At the PET-OMat-S (machine-learned potential) level, Al2Ga2InSb5 (Cm) shows a shear modulus (Hill average) of 24.95 GPa, a Young's modulus (Hill average) of 62.81 GPa, a highest zone-centre vibration of the computed cell of 301.5 cm⁻¹, an energy of mixing from In3Al2Sb5 and Ga3Al2Sb5 in the Imm2 structure of 4.645 meV/atom, a Poisson's ratio (Hill average) of 0.259 and a Vickers hardness (empirical estimate) of 3.768 GPa.